## organosilicate glass (SiCOH) with 25% of its bridges as Si-CH2-Si (Si32C16O48H32 model), one HF molecule, at the bottleneck of one simulation cell, in a ring of 9 Si, 3 C and 6 O atoms, centered 1.52 Å from the nearest atom of the unperturbed glass, shortest contact F–H 2.17 Å
r2SCAN on r2SCAN+rVV10 geometries results
remark: not checked against measurements; the glass is a bond-switching model
ETS − E_gas for permeation (TS: highest point of the easiest path through the glass, gas: free-gas reference state): -0.02 eV
ETS − E_min for diffusion (TS: highest point of the easiest path through the glass, min: lowest-energy site): 0.45 eV

## a-InGaZnO4 cooled at a rate of 270 × 10¹² K/s, Ga atom (bonded to 4 O; 1.70 Å from the defect) at an O vacancy (charge +2; the missing O was bonded to 1 In, 1 Ga and 1 Zn; nearest metals Ga at 1.7 Å, Zn at 2.4 Å, In at 2.9 Å, Zn at 3.1 Å and In at 3.6 Å)
r2SCAN results
remark: such values missed their lab check; a learned potential made the glass; the structure isn't a minimum in HSE06
⁷¹Ga quadrupolar coupling constant C_Q: 19.3 MHz
asymmetry parameter η of the electric field gradient tensor: 0.29

## fcc Cu(111)/CrB-type ZrAl(001) interface, sequence from the lowest layer up, 20:6 near-coincidence of surface cells, strains within 1.1%, 2° rotation between one crystal's close-packed rows and the next's
PBEsol results
remark: the same calculation in r2SCAN missed its lab check; an idealized interface
adhesion work of ZrAl atop Cu: 2.99 J/m2

## gas-phase reaction TiEt(NMe2)3 → TiH(NMe2)3 + C2H4
transition-state theory on ωB97M-V//PBE0-D3(BJ) results
remark: not checked against measurements
log10[k∞(200 °C)/s⁻¹]: -5.3
log10[k∞(300 °C)/s⁻¹]: -2.1
log10[k∞(400 °C)/s⁻¹]: 0.1

## Ce:HfO2 in the antipolar Pbca phase, 6.25 cation% Ce, epitaxially strained to the (111) plane of the polar phase at 0% biaxial strain, in its own lowest-energy orientation, single Hf30Ce2O64 SQS
PBEsol results
remark: not checked against measurements
min(apc, bpc, cpc): 5.033 Å
intermediate pseudocubic lattice parameter: 5.070 Å
length of the longest pseudocubic cell edge: 5.237 Å

## ferroelectric orthorhombic HfO2, substitutional In on the Hf site (In_Hf), ground-state structure at each charge state q
r2SCAN results
remark: not checked against measurements
relaxation volume (charge state -1, electron reservoir at the VBM): 3.8 Å³
Ω_rel for q = -1 with EF at the conduction-band minimum: 2.1 Å³
slope of defect formation energy vs. (001) biaxial tensile strain, charge state -1, Fermi level at VBM: -60 meV/%
dE_f/dε (uniaxial stress ∥ [100], tensile ε > 0, q = -1, EF = E_VBM): -2 meV/%

## Σ11 (441)/(-2-25)[1-10] asymmetric tilt grain boundary in bcc W
r2SCAN results
remark: not checked against measurements
work of separation: 4.86 J/m2

## diamond cubic Si (Fd-3m), F–O defect pair (F_i–O_i), charge -1, Cs symmetry, local vibrational mode: the 2nd highest of 2
RPBE at r2SCAN's lattice results
harmonic wavenumber for a supercell of 64 lattice sites with single-k-point sampling: 639 cm^-1

## initially bare bixbyite In2O3(111), after replacing 1.7 O per nm² by 2 Cl each, 1.78 nm² cell
RPBE//r2SCAN+rVV10 results
vacuum level offset between the modified and unmodified surfaces (modified minus unmodified), referenced to the bulk-like region of the slab: 0.64 eV

## hydroxylated α-Al2O3(0001) with 15.3 bridging OH/nm², reaction OH* + aniline → NHPh* + H2O (surface group's replacement), periodic surface cell, 1.37 nm²
r2SCAN+rVV10 results
TS distance between the H and O atoms that become bonded: 1.17 Å
TS distance between the Al and N atoms that become bonded: 1.96 Å
transition-state interatomic distance of the N–H bond broken in the reaction: 1.39 Å
TS bond length of the shorter of the two Al–O bonds that are cleaved: 1.79 Å
transition-state interatomic distance of the Al–O bond broken in the reaction, larger of two values: 3.20 Å
lower limit of the transition-state imaginary frequency: 1135 cm^-1

## B19′ ZrCu martensite, structure optimized with r2SCAN, axes chosen so that c > b > a
HSE06 + Boltzmann transport with a constant mean free path results
remark: the same calculation in r2SCAN missed its lab check; the lattice has imaginary phonons at 295 K in one or more functionals; the mean Hall coefficient's sign depends on the scattering that is assumed
apparent carrier density 1/(e·abs(⟨RH⟩)) at 295 K: 9.58 ×10²² cm⁻³
Hall mobility per nm of mean free path at 295 K: 0.390 cm²/(V s)

## gaseous MnS2, name: manganese disulfide
ωB97M-V without VV10//ωB97X-D3(BJ) results
remark: spin-contaminated
dipole moment μ: 0.01 D

## H2S on beta-Si3N4 (10-10) having 4.5 NH2/nm² plus 4.5 NH/nm², intact molecule, surface coverage 0.76 nm^-2
CCSD(T)-corrected RPA+rSE//r2SCAN+rVV10 results
remark: not checked against measurements
E_slab+ads − E_slab − E_ads,free: -0.37 eV

## cubic aluminum antimonide (AlSb) (F-43m), substitutional N on the Sb site (N_Sb), neutral charge state, defect density 1×10²⁰ cm⁻³
HSE06 (partly with r2SCAN force constants) + T-matrix and Boltzmann transport results
remark: the same calculation in r2SCAN missed its lab check
κL (300 K, defect mass perturbation only): 34.1 W/m·K
LTC at 300 K with the defect modelled solely by changes in interatomic force constants: 32.7 W/m·K

## Nb5Pd4P4 (I4/m), r2SCAN structure
r2SCAN with spin–orbit coupling + Boltzmann transport with a constant mean free path results
remark: the same calculation in r2SCAN missed its lab check
apparent carrier density 1/(e·abs(⟨RH⟩)) at 295 K: 2.20 ×10²² cm⁻³
Hall mobility per nm of mean free path at 295 K: 1.19 cm²/(V s)

## Ge (Fd-3m) with Bi on 1.56% of the Ge sites (6.8×10²⁰ cm⁻³), periodic array of neutral dopants, at the undoped r2SCAN lattice, no spin-orbit coupling, conduction band edge taken at L
TASK on r2SCAN geometries results
remark: the same calculation in HSE06 missed its lab check; the sampled k-points may miss some valleys
blue shift of the absorption edge of the undoped host at the same electron concentration in jellium: 0.530 eV
optical mass m_opt with the donors replaced by host atoms and jellium at the same free-electron count: 0.166 m_e
bare plasma frequency ωp of the dopant-free host with equally many electrons in jellium: 2.38 eV

## the reaction cyclo[CH(O)CH2CH2CHCHCH]* + O* → cyclo[CH(O)CH2CHCHCHCH]* + OH* on Ru(10-15)
RPBE//rev-vdW-DF2 results
ETS − EIS, with the reactants adsorbed separately as the initial state: 1.47 eV

## RhZn (Pm-3m), (111) top surface, current in that plane and perpendicular to [10-1], single crystal with fully diffuse surfaces
r2SCAN + a Boltzmann size-effect model results
remark: not checked against measurements; its bulk resistivity comes from a calculation that missed its lab check
film resistivity ρ at t = 5 nm, T = 295 K: 10.6 uOhm cm
film resistivity ρ at t = 10 nm, T = 295 K: 7.71 uOhm cm
film resistivity ρ at t = 20 nm, T = 295 K: 6.08 uOhm cm

## low-cristobalite SiO2(101) carrying 4.9 single (Q³) SiOH groups per 100 Å², reaction O-H* + GeCl4 → O-GeCl3* + HCl (first ligand exchange), slab area 1.63 nm² per cell
transition-state theory on HSE06-D3(BJ)//r2SCAN+rVV10 with a CCSD(T) cluster correction results
remark: r2SCAN+rVV10 missed its lab check on barriers; a higher saddle may lie on the way
log10 of the barrier-crossing rate in s⁻¹ per vacant site from the gas phase at 100 °C and 1 Torr: -5.9
log10 of the barrier-crossing rate in s⁻¹ per vacant site from the gas phase at 200 °C and 1 Torr: -4.5
log10 of the barrier-crossing rate in s⁻¹ per vacant site from the gas phase at 300 °C and 1 Torr: -3.6
log10 of the barrier-crossing rate in s⁻¹ per vacant site from the gas phase at 400 °C and 1 Torr: -2.9
common logarithm of the rate coefficient in s⁻¹ for reaction from the adsorbed state at T = 100 °C: -0.5
common logarithm of the rate coefficient in s⁻¹ for reaction from the adsorbed state at T = 200 °C: 2.0

## reactant complex of the gas-phase reaction Si(CH3)3(N(CH3)2) + HOSiH2OSiH2OH → Si(CH3)3(OSiH2OSiH2OH) + HN(CH3)2, singlet; path: proton relay through the neighboring OH; second reactant: a molecular model of a pair of neighbouring silanols; surface modeled: silica
ωB97X-D3(BJ) results
d(Si–N) for the bond broken by the reaction: 1.77 Å
bond order (Mayer) of the Si–N bond broken on going from reactants to products: 0.91
H-O distance (shorter bond that the reaction breaks): 0.97 Å
H-O Mayer bond order (shorter bond that the reaction breaks): 0.91
H-O distance (longer bond that the reaction breaks): 1.01 Å
H-O Mayer bond order (longer bond that the reaction breaks): 0.83

## clean TiN (100) facet, reaction Ru(EtCp)2 → C14H17Ru* + H* (by C-H scission, with the H going to the surface's N; Ru(EtCp)2 = bis(ethylcyclopentadienyl)ruthenium), simulation cell cross-section 1.16 nm²
optB88-vdW//r2SCAN+rVV10 results
remark: r2SCAN+rVV10 missed its lab check on barriers; crowded by its periodic images
apparent activation energy relative to the separated reactants: -0.03 eV

## gaseous TiCpF2⁻, triplet, anion of: (cyclopentadienyl)difluorotitanium
r2SCAN-D4//ωB97X-D3(BJ) results
remark: the singlet is spin-contaminated, so the true gap may differ much; a ground state's spin is unsure
triplet-to-singlet electronic energy change: 0.12 eV

## the reaction N2H4* → NH2NH* + H* on Rh(111) precovered with 3.0 CH2CHCH2 per nm², 1.01 nm² cell
r2SCAN+rVV10//rev-vdW-DF2 results
remark: the same calculation in rev-vdW-DF2 missed its lab check on clean surfaces' barriers; any barrier to entering the layer is left out; the slab's lower magnetic state isn't used
transition-state energy referenced to the vapor-phase reactant: -0.55 eV

## isolated Hf atom on unsupported graphene with a divacancy whose rim has 4 C sites occupied by O, at its landing site
r2SCAN+rVV10 results
remark: this method missed its lab check
perpendicular distance from the mid-plane of the sheet: 0.39 Å

## Pd2Al3 (P-3m1), Al vacancy
r2SCAN results
remark: this method missed its lab check on diffusion in compounds
Em in the basal plane: 1.14 eV
sum of defect formation energy and basal-plane migration barrier, stoichiometric crystal at 300 °C: 3.12 eV
migration energy along the c axis: 1.18 eV
c-axis diffusion activation energy Q, E_f + Em, stoichiometric composition at 300 °C: 3.16 eV

## Y-doped t-HfO2 (P42/nmc, 6.25% cation substitution, 1.56% of O sites vacant for charge compensation, dopants filling successive cation planes normal to the polar-phase c axis), σ = 0, Hf30Y2O63 supercell
r2SCAN+rVV10 results
average volume per cation: 33.18 Å³

## double-layer WSi2N4 with no interlayer rotation and AbBcBbA BcCaCcB stacking order, anion positions in capital letters, lowest atomic plane first
HSE06 on r2SCAN+rVV10 geometries results
remark: not checked against measurements
mean on-site electrostatic potential of the top layer with respect to that of the bottom layer: 126.1 mV

## cubic indium phosphide (InP) (F-43m), tensile axis ∥ [210], all other σij = 0
r2SCAN results
true tensile stress at 15% strain: 10.2 GPa
true tensile stress at 17.5% strain: 11.2 GPa
true tensile stress at 20% strain: 12.0 GPa
true tensile stress at 22.5% strain: 12.5 GPa
true tensile stress at 25% strain: 12.5 GPa
true tensile stress at 26.2% strain: 12.5 GPa

## reaction Mo(PhEt)2* + O* → Mo(PhEt)* + cyclo[C(CH2CH3)CHCH(O)CHCHCH]* on Mo(111), PhEt: ethylbenzene
rev-vdW-DF2 results
remark: this method puts whole depositions too far uphill
ΔE of reaction with adsorbates at infinite separation: -2.53 eV

## TiB2 (P6/mmm), Ni migration by the vacancy mechanism, on Ti's site, paired with a vacancy of Ti
RPBE on r2SCAN geometries results
remark: the same calculation in r2SCAN missed its lab check; may not be converged with the cell's size; an upper bound
Ea for diffusion at constant cv: 4.46 eV

## Ta(110) with 0.8 Cl per nm² on its terrace, etch step *TaCl3 + *Cl → TaCl4(g) (the Ta is an adatom, and takes Cl from the terrace), 1.23 nm² cell
r2SCAN+rVV10 results
remark: its electronic state is in doubt
tantalum-chlorine distance in the transition-state geometry, for the bond that forms: 2.84 Å
length of the shortest of 3 scissile Ta-Cl bonds in the transition-state geometry: 2.54 Å
length of the longest of 3 scissile Ta-Cl bonds in the transition-state geometry: 4.35 Å
lower limit of the imaginary vibrational frequency at the transition state: 93 cm^-1

## gaseous AlCl3(C2H4)⁺, doublet, in loosely held pieces, cation of: trichloro(ethylene)aluminium
ωB97X-D3(BJ) results
remark: DFT may falsely share the charge between the ion's pieces
Hirshfeld atomic charge of Al: 0.61 e
algebraically smallest Hirshfeld charge of an individual chlorine atom: -0.12 e
Hirshfeld charge of the most positive chlorine atom: 0.03 e
Al Hirshfeld spin population: 0.01
minimum Hirshfeld spin population on any Cl atom: 0.00
highest Hirshfeld spin population among the chlorine atoms: 0.24